CHf₃N₂ (P3̄m1, trigonal) | DFT (LDA) | average volume per atom: 11 Å3/atom
HfNbO₈Ti₂ (Pmmm, orthorhombic) | DFT-PBEsol | electronic DOS in a window of about ±0.4 eV centered on the Fermi energy: 0.389 states/eV per atom
CdMg₅Se₇Zn (Imm2, orthorhombic) | DFT-PBEsol | formation enthalpy: -1.0 eV per atom
(101̄0) α-quartz silica surface, 11.4 Å thick layer | DFT (r2SCAN) | E_vac − E_CBM: 4.5 eV; vs experiment: SiO2 (amorphous): electron affinity = 0.9 eV (300 K, approximate)
zinc-blende GaAs (F-43m), (110) surface, 12.2 Å film | DFT-PBE | ionization potential (IP): 4.9 eV; vs experiment: ionisation energy = 5.56 eV (single crystal, (110) face, cleaved surface, photoelectric yield)
CoNiGeSi (Pmm2), (110) surface, 8.9 Å film | DFT (r2SCAN) | electronic DOS in a window of about ±0.2 eV centered on the Fermi energy: 0.605 states/eV per atom
chalcopyrite silver gallium selenide, substitutional antimony impurity at the selenium site, 25% Sb doping | DFT-PBEsol (remark: doubtful: the moment doesn't fit the electron count, so bands are partly filled on this k-mesh) | net magnetic moment of the simulation cell (spin only): 0.508 Bohr magnetons | max. atomic spin moment m_s: 0.095 Bohr magnetons
(100) ordered Sn₀.₅Ge₀.₅O₂ surface (P4̄2₁m, tetragonal), 9.2 Å thick layer | PBE+D3(BJ) | surface energy per unit area: 1.2 J m⁻²
Ca₄O₈PbSn (P2/m, monoclinic) | PBE+D3 | conduction-band effective mass: 0.41 m_0
gamma-Si3N4 (Fd-3m), In substituting for Si (6-fold site), 1 in 12 | AM05 (remark: doubtful: it includes the strain energy of another functional's geometry) | ΔE_sub: 6.8 eV
Al₂InN₆Sc₃ (P3m1, trigonal), neutral missing scandium atom (site 3 of 3), relative to the pure elements, supercell of 48 atoms | SevenNet-l3i5 (machine-learned potential) | energy of formation: 7.6 eV
MoN₂Ti (C2/m, monoclinic), neutral missing nitrogen atom (next to 2 Mo and 4 Ti), relative to the pure elements, supercell of 32 atoms | DFT-PBEsol | energy of formation: 3.4 eV
(101̄0) AgCu₂Ni surface (P3̄m1, trigonal), 4.6 Å thick layer | DFT-PBE | electronic DOS in a window of about ±0.2 eV centered on the Fermi energy: 0.729 states/eV per atom
LT-GePtTi, neutral missing platinum atom, supercell of 24 atoms | hybrid DFT (HSE06) | theoretical largest energy gap near the Fermi level: 0.933 eV | theoretical electronic gap between occupied and empty levels: 0.933 eV
tetragonal iron telluride (P4/nmm, tetragonal), free-standing 2D crystal, number of layers: 1 | optB88-vdW (remark: doubtful: it includes the strain energy of another functional's geometry) | formation enthalpy: 0.2 eV per atom
TaSi₂ (tantalum disilicide) (P3₁12, trigonal), neutral hydrogen interstitial, supercell of 27 atoms | DFT-PBEsol | largest host-atom relaxation distance: 0.146 Å